With r²SCAN+rVV10, we obtain for Sb$_{10}$Se$_{3}$ [R$\bar{3}$m] a Sb RMS displacement per axis at 0 K of 0.043 Å and a Se RMS displacement per axis at 0 K of 0.048 Å. Calculations on Na3VOS3 [Cmc21] with r2SCAN meta-GGA yield a Na RMS displacement per axis at 0 K of 0.076 Å, a V RMS displacement per axis at 0 K of 0.045 Å, an O RMS displacement per axis at 0 K of 0.064 Å and a S RMS displacement per axis at 0 K of 0.062 Å. With r2SCAN meta-GGA, we obtain for Mg3Ta2O8 [Cmce] a Mg RMS displacement per axis at 0 K of 0.050 Å, a Ta RMS displacement per axis at 0 K of 0.029 Å and an O RMS displacement per axis at 0 K of 0.055 Å. With r²SCAN+rVV10, we obtain for ZnBeTe2 [Pmn21] a Zn RMS displacement per axis at 0 K of 0.048 Å, a Be RMS displacement per axis at 0 K of 0.071 Å and a Te RMS displacement per axis at 0 K of 0.038 Å. With r²SCAN+rVV10, we obtain for α-Cs3Sb2Cl9 [P-3m1] a Cs RMS displacement per axis at 0 K of 0.056 Å, a Sb RMS displacement per axis at 0 K of 0.043 Å and a Cl RMS displacement per axis at 0 K of 0.073 Å. With r2SCAN meta-GGA, we obtain for beta-K2SO4-type thallium(I) selenate a Tl RMS displacement per axis at 0 K of 0.050 Å, a Se RMS displacement per axis at 0 K of 0.046 Å and an O RMS displacement per axis at 0 K of 0.086 Å. Calculations on SrUO4 [Pbcm] with r2SCAN meta-GGA yield a Sr RMS displacement per axis at 0 K of 0.043 Å, a U RMS displacement per axis at 0 K of 0.026 Å and an O RMS displacement per axis at 0 K of 0.064 Å. Calculations on Cr2VMoO6 [R3] with r²SCAN+U yield a Cr RMS displacement per axis at 0 K of 0.036 Å, a V RMS displacement per axis at 0 K of 0.037 Å, a Mo RMS displacement per axis at 0 K of 0.031 Å and an O RMS displacement per axis at 0 K of 0.051 Å. Calculations on orthorhombic Sr2Ge [Pnma] with r2SCAN meta-GGA yield a Sr RMS displacement per axis at 0 K of 0.049 Å and a Ge RMS displacement per axis at 0 K of 0.049 Å. Calculations on Bi$_{4}$Au$_{3}$Y$_{3}$ [I$\bar{4}$3d] with r²SCAN+rVV10 yield an Y RMS displacement per axis at 0 K of 0.043 Å, an Au RMS displacement per axis at 0 K of 0.036 Å and a Bi RMS displacement per axis at 0 K of 0.033 Å. Calculations on K$_{2}$ZnSe$_{2}$O$_{6}$ [R$\bar{3}$m] with r2SCAN meta-GGA yield a K RMS displacement per axis at 0 K of 0.063 Å, a Zn RMS displacement per axis at 0 K of 0.045 Å, a Se RMS displacement per axis at 0 K of 0.039 Å and an O RMS displacement per axis at 0 K of 0.066 Å. With r²SCAN+U, we obtain for Mn3CrO6 [R-3] a Mn RMS displacement per axis at 0 K of 0.039 Å, a Cr RMS displacement per axis at 0 K of 0.035 Å and an O RMS displacement per axis at 0 K of 0.053 Å. Calculations on Na2Ti3O7 [P21/m] with r2SCAN meta-GGA yield a Na RMS displacement per axis at 0 K of 0.077 Å, a Ti RMS displacement per axis at 0 K of 0.039 Å and an O RMS displacement per axis at 0 K of 0.058 Å. With r2SCAN meta-GGA, we obtain for LaRhGe2 [Cmcm] a La RMS displacement per axis at 0 K of 0.036 Å, a Rh RMS displacement per axis at 0 K of 0.037 Å and a Ge RMS displacement per axis at 0 K of 0.043 Å. With r2SCAN meta-GGA, we obtain for Ga$_{2}$SiO$_{4}$F$_{2}$ [Pnma] a Ga RMS displacement per axis at 0 K of 0.035 Å, a Si RMS displacement per axis at 0 K of 0.038 Å, an O RMS displacement per axis at 0 K of 0.050 Å and a F RMS displacement per axis at 0 K of 0.058 Å. Calculations on AgAsS [Pnma] with r2SCAN meta-GGA yield an Ag RMS displacement per axis at 0 K of 0.055 Å, an As RMS displacement per axis at 0 K of 0.046 Å and a S RMS displacement per axis at 0 K of 0.057 Å. Calculations on Zn$_{5}$Ba [Cmcm] with r2SCAN meta-GGA yield a Ba RMS displacement per axis at 0 K of 0.041 Å and a Zn RMS displacement per axis at 0 K of 0.048 Å. With r²SCAN+U, we obtain for Ba2MnTiO6 [R-3m] a Ba RMS displacement per axis at 0 K of 0.035 Å, a Mn RMS displacement per axis at 0 K of 0.035 Å, a Ti RMS displacement per axis at 0 K of 0.038 Å and an O RMS displacement per axis at 0 K of 0.056 Å. Calculations on Li$_{4}$BH$_{10}$N$_{3}$ [I2$_{1}$3] with r2SCAN meta-GGA yield a Li RMS displacement per axis at 0 K of 0.093 Å, a B RMS displacement per axis at 0 K of 0.081 Å, a N RMS displacement per axis at 0 K of 0.073 Å and a H RMS displacement per axis at 0 K of 0.162 Å. Calculations on SnGe$_{2}$Si [I$\bar{4}$2d] with r2SCAN meta-GGA yield a Sn RMS displacement per axis at 0 K of 0.038 Å, a Ge RMS displacement per axis at 0 K of 0.041 Å and a Si RMS displacement per axis at 0 K of 0.049 Å. Calculations on MnZn$_{3}$Se$_{4}$ [P$\bar{4}$3m] with r2SCAN meta-GGA yield a Zn RMS displacement per axis at 0 K of 0.050 Å, a Mn RMS displacement per axis at 0 K of 0.048 Å and a Se RMS displacement per axis at 0 K of 0.044 Å. Calculations on VMnLiF$_{6}$ [P4$_{2}$nm] with r²SCAN+U yield a Li RMS displacement per axis at 0 K of 0.095 Å, a Mn RMS displacement per axis at 0 K of 0.046 Å, a V RMS displacement per axis at 0 K of 0.041 Å and a F RMS displacement per axis at 0 K of 0.065 Å. With r2SCAN meta-GGA, we obtain for Hf2TiNi2Pd2As4 [Pm] a Hf RMS displacement per axis at 0 K of 0.030 Å, a Ti RMS displacement per axis at 0 K of 0.043 Å, a Ni RMS displacement per axis at 0 K of 0.042 Å, a Pd RMS displacement per axis at 0 K of 0.038 Å and an As RMS displacement per axis at 0 K of 0.037 Å. Calculations on SnRhSbO$_{6}$ [P4$_{2}$nm] with r2SCAN meta-GGA yield a Rh RMS displacement per axis at 0 K of 0.028 Å, a Sn RMS displacement per axis at 0 K of 0.029 Å, a Sb RMS displacement per axis at 0 K of 0.027 Å and an O RMS displacement per axis at 0 K of 0.053 Å.